Compound & System & Functional & Remark & Result \\
\hline
amorphous In-Ga oxide (In:Ga = 1:1) & O atom (bonded to 1 In and 2 Ga; to 1 In and 3 Ga without the defect; 3.58 Å from the defect) at interstitial H (charge +1; as a hydroxyl; nearest metals Ga at 2.3 Å, Ga at 2.5 Å, In at 2.7 Å, In at 2.8 Å and Ga at 3.3 Å) & HSE06 on r²SCAN geometries & such values missed their lab check; a learned potential made the glass; includes a lasting rearrangement of the glass & C_Q(¹⁷O) 5.29 MHz \\
Ga-Zn-O in the amorphous phase (Ga:Zn at. ratio 2:1) & O atom (bonded to 2 Ga and 1 Zn at 1.80 to 1.91 Å), defect-free, quenched sample 4 & r²SCAN with semicore states & such values missed their lab check; a learned potential made the glass & C_Q(¹⁷O) 4.67 MHz \\
amorphous In-Zn oxide (In:Zn = 2:1) & O atom (bonded to 3 In and 1 Zn; 3.04 Å from the defect) at an O vacancy holding one H (charge +1; as H on metal; the missing O was bonded to 4 In and 1 Zn; nearest metals Zn at 2.1 Å, In at 2.3 Å, In at 2.3 Å, In at 2.5 Å and In at 2.7 Å) & HSE06 on r²SCAN geometries & such values missed their lab check; a learned potential made the glass; the sign means little, as η is near 1 & C_Q(¹⁷O) -0.74 MHz \\
In-Ga-O in the amorphous phase (In:Ga at. ratio 1:5) & O atom (bonded to 1 In and 2 Ga; 3.44 Å from the defect) at an O vacancy holding one H (charge -1; as H on metal; the missing O was bonded to 1 In and 2 Ga; nearest metals Ga at 1.6 Å, Ga at 2.0 Å, In at 2.2 Å, Ga at 3.3 Å and Ga at 3.3 Å) & LAK on r²SCAN geometries & such values missed their lab check; a learned potential made the glass; metals trap two of the electrons, and in HSE06 such forms are almost never as stable as charge +1 & C_Q(¹⁷O) 5.14 MHz \\
amorphous Ga-Zn oxide (Ga:Zn = 1:1) & O atom (neighbours Ga at 1.86 Å (which has 4 O), Ga at 1.93 Å (4 O), Ga at 1.97 Å (4 O); 1.86 Å from the defect) at an O vacancy (charge +2; the missing O was bonded to 2 Ga and 1 Zn; nearest metals Ga at 2.0 Å, Ga at 2.4 Å, Zn at 2.7 Å, Ga at 3.5 Å and Ga at 3.7 Å) & LAK on r²SCAN geometries & such values missed their lab check; a learned potential made the glass & C_Q(¹⁷O) 5.64 MHz; quadrupolar asymmetry parameter η$_Q$ 0.02 \\
amorphous In-Ga-Zn-O (In:Ga:Zn = 2:3:1) & O atom (bonded to 2 Ga and 2 Zn; 3.89 Å from the defect) at an O vacancy holding one H (charge +1; as H on metal; the missing O was bonded to 2 In and 2 Ga; nearest metals Ga at 1.9 Å, Ga at 2.4 Å, In at 2.4 Å, In at 2.8 Å and In at 3.4 Å) & HSE06 on r²SCAN geometries & such values missed their lab check; a learned potential made the glass & C_Q(¹⁷O) 3.77 MHz \\
amorphous In-Ga-Zn-O (In:Ga:Zn = 1:4:1) & O atom (bonded to 3 Ga; 3.00 Å from the defect) at interstitial H (charge +1; as a hydroxyl; nearest metals Ga at 2.5 Å, Ga at 2.5 Å, Ga at 2.8 Å, Ga at 2.8 Å and In at 3.0 Å) & LAK on r²SCAN geometries & such values missed their lab check; a learned potential made the glass & C_Q(¹⁷O) -4.61 MHz \\
In-Zn-O in the amorphous phase (In:Zn at. ratio 1:3) & O atom (bonded to 1 In and 2 Zn; 2.47 Å from the defect) at interstitial H (charge -1; as H on metal; nearest metals Zn at 1.6 Å, Zn at 1.7 Å, In at 3.0 Å, Zn at 3.0 Å and In at 3.1 Å) & HSE06 on r²SCAN geometries & such values missed their lab check; a learned potential made the glass; the structure isn't a minimum in HSE06; usually not the lowest form at this charge & C_Q(¹⁷O) 5.57 MHz \\
In-Zn-O in the amorphous phase (In:Zn at. ratio 5:1) & O atom (bonded to 2 In and 2 Zn at 1.97 to 2.22 Å), defect-free, quenched sample 4 & LAK on r²SCAN geometries & such values missed their lab check; a learned potential made the glass & C_Q(¹⁷O) 2.93 MHz \\
In-Ga-O in the amorphous phase (In:Ga at. ratio 3:1) & O atom (bonded to 4 In at 2.07 to 2.38 Å), defect-free, quenched sample 7 & LAK on r²SCAN geometries & such values missed their lab check; a learned potential made the glass & C_Q(¹⁷O) -3.66 MHz \\
amorphous Ga2O3 & O atom (bonded to 3 Ga; 2.60 Å from the defect) at interstitial H (charge -1; as H on metal; nearest metals Ga at 1.7 Å, Ga at 1.9 Å, Ga at 2.8 Å, Ga at 3.2 Å and Ga at 3.3 Å) & DFT (r2SCAN) & such values missed their lab check; a learned potential made the glass; usually not the lowest form at this charge & C_Q(¹⁷O) 6.32 MHz; quadrupolar asymmetry parameter η$_Q$ 0.69 \\
In-Zn-O in the amorphous phase (In:Zn at. ratio 1:5) & O atom (bonded to 1 In and 3 Zn; 3.24 Å from the defect) at an O vacancy holding one H (charge +1; as H on metal; the missing O was bonded to 1 In and 3 Zn; nearest metals In at 2.0 Å, Zn at 2.1 Å, Zn at 2.3 Å, Zn at 3.1 Å and Zn at 3.2 Å) & LAK on r²SCAN geometries & such values missed their lab check; a learned potential made the glass & C_Q(¹⁷O) 2.67 MHz \\